First-principles data

1. HfO2 [Pca21], Si on Hf's site next to a vacancy of O, charge +1, spin 1/2, on the O site with 4 Hf at a mean 2.18 Å, about C1 symmetry, nucleus: Hf with 6 O at 2.03 to 2.23 Å, 3.48 Å from the atom with the most spin: DD-PBE0 on HSE06 geometries (remark: hardly checked against measurements for such a metal; the electron may be partly the host's own; the orbital term is left out, and may be large; the isotropic part lacks core polarization) ¹⁷⁷Hf Fermi contact hyperfine interaction 105 MHz, axial part (A∥ − A_iso)/2 of the ¹⁷⁷Hf hyperfine tensor 11.5 MHz